Simulation summary

compound  symmetry  theory  result
Hf3NiPt2AlSnSb  Imm2, no. 44  r²SCAN  density ρ 11.57 g/cm^3; E_hull (compound itself excluded from the hull) 61 meV per atom; cohesive energy E_c 5.85 eV per atom
BeIn15As15Se  Cm  HSEsol  density ρ 5.61 g/cm^3; E_hull (compound itself excluded from the hull) 125 meV per atom
Cu3Au-type Mn3Ge  -  r²SCAN  density ρ 7.13 g/cm^3; E_hull (compound itself excluded from the hull) 21 meV per atom; D(E_F) 0.54 per eV per atom
RbBaVSe4  Pnma, no. 62  r²SCAN  density ρ 4.47 g/cm^3; E_hull (compound itself excluded from the hull) -52 meV per atom; cohesive energy E_c 3.99 eV per atom
Cu3AsTe4  I-42m, no. 121  r²SCAN  density ρ 6.08 g/cm^3; E_hull (compound itself excluded from the hull) 7 meV per atom; cohesive energy E_c 3.02 eV per atom; D(E_F) 0.29 per eV per atom
LaMn2Ni3  Cmmm, no. 65  r²SCAN  density ρ 7.50 g/cm^3; E_hull (compound itself excluded from the hull) 67 meV per atom; cohesive energy E_c 4.27 eV per atom; D(E_F) 0.60 per eV per atom
W5GeB2  I4/mcm, no. 140  r²SCAN  density ρ 16.31 g/cm^3; cohesive energy E_c 7.14 eV per atom; D(E_F) 0.545 per eV per atom
MgFeSi2Te2  C2/m, no. 12  r²SCAN  density ρ 5.36 g/cm^3; cohesive energy E_c 3.58 eV per atom; D(E_F) 0.162 per eV per atom
CuHg2GaS4  I-4, no. 82  r²SCAN  density ρ 6.26 g/cm^3; E_hull (compound itself excluded from the hull) 17 meV per atom; cohesive energy E_c 2.89 eV per atom
YCu3P2  P-3m1, no. 164  r²SCAN  density ρ 6.35 g/cm^3; E_hull (compound itself excluded from the hull) 54 meV per atom; cohesive energy E_c 4.41 eV per atom; D(E_F) 0.06 per eV per atom
ThNiBN  P4/nmm, no. 129  r2SCAN+rVV10  density ρ 10.47 g/cm^3; E_hull (compound itself excluded from the hull) -6 meV per atom; cohesive energy E_c 6.73 eV per atom; D(E_F) 0.47 per eV per atom
Sc3Mn4Fe14In4Sn14  Amm2, no. 38  r²SCAN  density ρ 7.95 g/cm^3; D(E_F) 0.40 per eV per atom
Ti2Ir3  I4/mmm, no. 139  r²SCAN  density ρ 15.04 g/cm^3; E_hull (compound itself excluded from the hull) 185 meV per atom; cohesive energy E_c 6.85 eV per atom; D(E_F) 0.49 per eV per atom
Pd6Ge2Bi  P-62m, no. 189  r2SCAN+rVV10  density ρ 11.37 g/cm^3; E_hull (compound itself excluded from the hull) 84 meV per atom; cohesive energy E_c 4.52 eV per atom; D(E_F) 0.20 per eV per atom
CuCo4Pd2Te12  C2, no. 5  r2SCAN+rVV10  density ρ 7.89 g/cm^3; E_hull (compound itself excluded from the hull) 34 meV per atom; cohesive energy E_c 3.52 eV per atom; D(E_F) 0.33 per eV per atom
LiCu4Mg9BeGa5Te20  I-4, no. 82  r2SCAN+rVV10  density ρ 4.74 g/cm^3; E_hull (compound itself excluded from the hull) 33 meV per atom; cohesive energy E_c 3.24 eV per atom
PtCu6Ga  Fm-3m, no. 225  r²SCAN  density ρ 10.81 g/cm^3; E_hull (compound itself excluded from the hull) 50 meV per atom; cohesive energy E_c 4.11 eV per atom; D(E_F) 0.34 per eV per atom
GeNb2Se4  P21/c  r2SCAN+rVV10  density ρ 6.11 g/cm^3; E_hull (compound itself excluded from the hull) 24 meV per atom; cohesive energy E_c 4.88 eV per atom; D(E_F) 0.04 per eV per atom
Mg5Rh2Pt4Sn  P4/mmm, no. 123  GGA-PBEsol  density ρ 10.97 g/cm^3; E_hull (compound itself excluded from the hull) 50 meV per atom; D(E_F) 0.20 per eV per atom
Pr2CoRu3Si4  P-4m2, no. 115  r²SCAN  density ρ 7.37 g/cm^3; E_hull (compound itself excluded from the hull) 14 meV per atom; D(E_F) 0.46 per eV per atom
La2OsPtAl2  Pmc2_1, no. 26  r²SCAN  density ρ 9.30 g/cm^3; E_hull (compound itself excluded from the hull) 37 meV per atom; cohesive energy E_c 5.56 eV per atom; D(E_F) 0.68 per eV per atom
RbY21Co14Si14Cl14  P-3, no. 147  r2SCAN+rVV10  density ρ 4.10 g/cm^3; E_hull (compound itself excluded from the hull) 52 meV per atom; cohesive energy E_c 5.12 eV per atom; D(E_F) 0.54 per eV per atom
Cs5Nb12O32  P2/m  r²SCAN  density ρ 4.69 g/cm^3; E_hull (compound itself excluded from the hull) 28 meV per atom; cohesive energy E_c 6.32 eV per atom; D(E_F) 0.11 per eV per atom
Sr2Zr5N8  Cm, no. 8  r²SCAN  density ρ 5.62 g/cm^3; cohesive energy E_c 6.35 eV per atom